PET-OMat-S (machine-learned potential) run on WPd12 in Im-3, zinc substitutional on palladium, on 1 of 24 sublattice sites finished: ΔE_sub = -1.00 eV
optB88-vdW run on SrMn2F6 in P-31m, (10-11) slab, 3.5 Å thick film finished: conduction band minimum below the vacuum level = 2.34 eV